Simulation summary

## ZnO (wurtzite), Na content 8.33% and B content 8.33% of cation sites, stress-free, Zn₄₀Na₄B₄O₄₈ SQS supercell, one configuration
PBEsol results
remark: the same calculation in r2SCAN+rVV10 missed its lab check
electronic dielectric constant in the basal plane: 4.61
ε∞,∥: 4.68

## Ti diffusion along the Σ11 (332)[1-10] symmetric tilt grain boundary in bcc Mo
PBEsol results
remark: the same calculation in r2SCAN missed its lab check
activation enthalpy of diffusion in the [1-10] direction, including any defect formation enthalpy: 3.20 eV
activation enthalpy of diffusion in the [11-3] direction, including any defect formation enthalpy: 2.87 eV
minimum activation energy over directions, referenced to bulk diffusion: -1.51 eV
activation enthalpy of s·δ·Dgb relative to volume diffusion, lowest-energy direction: -1.41 eV

## near-interface Si dangling bond (back bonds: 2 Si, 1 O) in HfSiO₄ on Si(001), 0.7 Å into the Si from interface 1, the upper (001) face of Si against HfSiO4, total charge 0, reaction: Si• + HF → Si-F + H
r2SCAN+rVV10 + transition-state theory with a kT/h prefactor results
remark: one path at one site in one model; the released atom ends up bonded, not free; not checked against measurements
log10(kf/s⁻¹) with zero-point energy correction at 125 °C: 2.2
log10(kf/s⁻¹) with zero-point energy correction at 400 °C: 6.8
log10(k_rev/s⁻¹) with zero-point energy correction at 125 °C: -9.6
log10(k_rev/s⁻¹) with zero-point energy correction at 400 °C: -0.2

## zinc-blende gallium antimonide, silicon dopant on an antimony site next to hydrogen at an interstitial site, C3v-symmetric defect, net charge 0
HSE06 at r2SCAN's lattice results
length of the H–Si bond at the defect center in a supercell of 64 lattice sites with single-k-point sampling: 1.557 angstrom

## indium zinc oxide (amorphous, 1 In per 2 Zn), O atom (bonded to 2 In and 2 Zn; 3.29 Å from the defect) at an O vacancy with one H 2.6 Å away (charge -1; as H on metal; the missing O was bonded to 2 In and 1 Zn; the metals nearest to the vacant site are Zn at 1.7 Å, In at 1.7 Å, In at 1.9 Å, In at 3.2 Å and Zn at 3.7 Å)
r2SCAN results
remark: not checked against measurements; a learned potential made the glass; metals trap two of the electrons, and in HSE06 such forms are almost never as stable as charge +1; without the cell's charged background, about 0.2 eV higher per unit of positive charge; with the core hole its sign may differ
ΔEB(O 1s, initial state) with respect to the pristine-film O average: 0.06 eV
O 1s binding energy shift without final-state effects, relative to the same atom in the absence of the defect: -0.31 eV

## HfAl [Cmcm], Cl at a vacancy of Al near Al on Hf's site
PBEsol results
remark: not checked against measurements
formation energy relative to that of off-center Cl on Hf's site: -0.57 eV

## rutile titania, gallium dopant on a titanium site next to hydrogen at an interstitial site, charge 0, C1 symmetry, atom: the defect's H, with 1 O and 1 Ti as neighbours
r2SCAN results
remark: the perfect host has unstable modes in r2SCAN
largest wavenumber from the one-atom partial Hessian (rest of the lattice frozen): 3436 1/cm
second-highest vibrational wavenumber from the single-atom partial Hessian (all other atoms frozen): 1042 1/cm
lowest vibrational wavenumber from the single-atom partial Hessian (all other atoms frozen): 754 1/cm

## diamond cubic silicon [Fd-3m], substitutional boron dopant next to a substitutional platinum dopant, net magnetization 0 μB (q = +1), 1 μB (q = 0)
HSE06 results
remark: from an extrapolated curve; such barriers missed their lab check, and real ones can be far lower
classical e⁻ capture barrier (CCD curve crossing, q_initial = +1): 1.44 eV
Eb,p (classical, CC diagram, q = 0 before capture): 0.18 eV

## wurtzite AlN(0001) capacitor with short-circuited Pt(111) electrodes, 8 cation planes thick, fcc Pt strained to fit the film, single domain, with 1/3 F added for each outermost cation at its top interface, at the bottom electrode
TASK on r2SCAN+rVV10 geometries results
remark: the same calculation in r2SCAN+rVV10 missed its lab check; an electrode reconstructed; an interface reacted; includes any change in the interface's bonding
electron barrier with polarization pointing away from the electrode minus that with it pointing toward the electrode: -0.10 eV

## amorphous-phase SnO₂, reaction Sn-O + HBr → Sn-Br + H-O of one molecule with one Sn-O bond, transition-state structure, one representative bond of initial length 2.05 Å between the attacked Sn (bound to 6 O) and the departing O (bound to 3 Sn, at 102° and 130° to the bond)
r2SCAN+rVV10 results
remark: a learned potential made the glass; other bonds change too
imaginary frequency ν‡ with the rest of the glass network frozen: 573 1/cm
r(Sn_attacked–O_leaving): 2.79 angstrom
internuclear distance r between the attacked tin and the bromine of the attacking molecule: 2.67 angstrom
r(Br_mol···H_transferred): 1.46 angstrom
separation between the departing oxygen and the hydrogen being transferred: 1.80 angstrom

## HZO [Pc], tantalum dopant on a hafnium site, net magnetization 1 μB (q = -2), 0 μB (q = -3)
r2SCAN results
remark: one charge is never the lowest (negative U); a lower electronic state was found; the carrier changes its orbital on the way; such barriers missed their lab check, and real ones can be far lower
classical e⁻ capture barrier (CCD curve crossing, q_initial = -2): 0.28 eV
Marcus barrier for electron capture in charge state -2: 0.15 eV

## reaction Rh(CH2CHCHCH2)(Cp)* → Rh(cyclo[CCHCHCHCH])(CH2CHCHCH2)* + H* on Rh(211) precovered with 7.3 CO per nm², slab area 1.78 × 10⁻¹⁴ cm² per cell
r2SCAN+rVV10//rev-vdW-DF2 results
remark: the same calculation in rev-vdW-DF2 missed its lab check on clean surfaces' barriers; the slab's lower magnetic state isn't used; it binds differently on the clean surface
ΔΔE_TS (covered − clean, each vs. gas phase): 1.57 eV

## reaction Al(CH3)3* → Al(CH3)2* + CH3* on Al-terminated γ-TiAl(110) precovered with 17.5 Al per nm², slab area 1.37 × 10⁻¹⁴ cm² per cell
optB88-vdW//rev-vdW-DF2 results
remark: this method puts whole depositions too far uphill; an adsorbed state may be short-lived
reaction energy at infinite separation of the adsorbed species: -0.11 eV

## gaseous GaFBr, name: bromofluorogallium
binary-encounter-Bethe (BEB) theory on G0W0 levels//ωB97X-D3(BJ) results
remark: not checked against measurements
electron energy at which the ionization cross section peaks: 77 eV

## decomposition of HCOOH* to COOH* + H* over Ir(111) in the presence of coadsorbed cyclopentadienyl (Cp) at 1.9 nm⁻², slab area 1.61 × 10⁻¹⁴ cm² per cell
harmonic transition-state theory on optB88-vdW//rev-vdW-DF2 results
remark: the same calculation in rev-vdW-DF2 missed its lab check on clean surfaces' barriers; the layer has a lower arrangement that the search missed
log₁₀ of the forward rate constant kf (s⁻¹) at 200 °C: 8.1
log₁₀ of the forward rate constant kf (s⁻¹) at 300 °C: 8.9
log₁₀ of the forward rate constant kf (s⁻¹) at 400 °C: 9.5
log10 of the reverse rate constant in s⁻¹ at 300 °C, per site at unit coverages: 2.0

## hydroxylated α-phase Al₂O₃(0001) at 15.3 bridging OH per nm², reaction O-H* + SiMe2(OMe)2 → O-SiMe2(OMe)* + MeOH (first ligand exchange), simulation box cross-sectional area: 1.37 nm2
transition-state theory on r2SCAN+rVV10 results
remark: this method missed its lab check on barriers; a higher saddle may lie on the way
log10(kf/s⁻¹) at 100 °C starting from the adsorbed pre-reaction complex: -3.5
log10(kf/s⁻¹) at 200 °C starting from the adsorbed pre-reaction complex: 0.0
log10(kf/s⁻¹) at 300 °C starting from the adsorbed pre-reaction complex: 2.2
log10(kf/s⁻¹) at 400 °C starting from the adsorbed pre-reaction complex: 3.8

## one H atom on free-standing graphene with one O_4V_2 centre (a divacancy whose 4 rim atoms are O)
rev-vdW-DF2 on r2SCAN+rVV10 geometries results
remark: barely checked against measurements
BE at the most stable site (vs. gas-phase atom, positive if bound): 2.27 eV
energy relative to ½ H₂, at its deepest site: 0.15 eV
energy relative to an adatom on the pristine sheet, at its deepest site: -1.32 eV

## aqueous-phase oxidation of SiH(SiH₃)₂-SiH₃ (a model cluster for silicon) by HO₂⁻ at the Si-Si bond, microsolvated by 4 additional H2O, etchant at 1 M, multistep oxidative route, not the lowest identified
PBE0-D3(BJ)/SMD//B3LYP-D4 results
remark: this method missed its lab check
maximum Gibbs energy rise from the reactants or any minimum to a later transition state at 25 °C: 52.1 kJ mol⁻¹

## MoSSe bilayer halfway between AbA BcB and AbA CaC stacking, lower layer S-Mo-Se and upper layer Se-Mo-S from the bottom, compressive normal stress of 4 GPa across the layers, letters run bottom to top, capital letters denote anions
HSE06-D3(BJ) on r2SCAN+rVV10 geometries results
remark: not checked against measurements; sensitive to the layer spacing, which this method didn't relax
energy (enthalpy) difference with respect to the AbA BcB configuration: 52.63 meV per unit cell

## gallium zinc oxide (amorphous, 1 Ga per 2 Zn), O atom (bonded to 2 Ga and 1 Zn; 3.56 Å from the defect) at an O vacancy with one H 3.8 Å away (charge -1; as H on metal; the missing O was bonded to 2 Ga and 1 Zn; the metals nearest to the vacant site are Zn at 1.7 Å, Ga at 1.8 Å, Zn at 2.1 Å, Zn at 2.4 Å and Zn at 2.8 Å)
r2SCAN results
remark: not checked against measurements; a learned potential made the glass; metals trap two of the electrons, and in HSE06 such forms are almost never as stable as charge +1; without the cell's charged background, about 0.2 eV higher per unit of positive charge; with the core hole its sign may differ
ΔEB(O 1s, initial state) with respect to the pristine-film O average: -0.17 eV
O 1s binding energy shift without final-state effects, relative to the same atom in the absence of the defect: -0.26 eV

## near-interfacial O_i defect in an a-HfO₂/a-In₃GaZn₂O₈ stack, located 1.0 Å from interface 1 within a-HfO₂, at q = +2 bonded to 2 Hf + 1 O + 1 Zn, at q = -2 bonded to 1 Hf + 1 In + 1 Zn
r2SCAN results
remark: one site in one model; a metastable level in HSE06; the same calculation in HSE06 missed its lab check
trap energy ET − EV for the 0/-1 transition, with respect to the a-In₃GaZn₂O₈ valence band: 0.81 eV

## gaseous IrBr(CO)2, name: bromodicarbonyliridium
binary-encounter-Bethe (BEB) theory on G0W0 levels//ωB97X-D3(BJ) results
remark: not checked against measurements
k_ion (Maxwellian electrons, kBT = 2 eV): 5.1e-16 m³/s
k_ion (Maxwellian electrons, kBT = 3 eV): 3.9e-15 m³/s
k_ion (Maxwellian electrons, kBT = 5 eV): 2.3e-14 m³/s
k_ion (Maxwellian electrons, kBT = 10 eV): 1.1e-13 m³/s

## shorted FeCAP made of (001)-oriented Pca21 Hf₀.₅Zr₀.₅O₂ and Mo(110) electrodes, 8 cation planes thick, ordered alloy, bcc Mo strained to fit the film, abrupt single-domain model, polarization counted from cubic fluorite, with Hf in place of all the outermost cations at its top interface, at the bottom electrode
PBEsol on r2SCAN+rVV10 geometries results
remark: the same calculation in r2SCAN+rVV10 missed its lab check; includes any change in the interface's bonding
electron barrier with polarization pointing away from the electrode minus that with it pointing toward the electrode: -0.06 eV

## the gas-phase insertion HfI4 + GeH2 → Hf(GeH2I)I3
PBE0-D3(BJ)//ωB97X-D3(BJ) results
remark: the same calculation in ωB97M-V missed its lab check on transition metals' reaction enthalpies; the bond is only partly broken in the product
reaction enthalpy ΔHr (298 K): -131.8 kJ mol⁻¹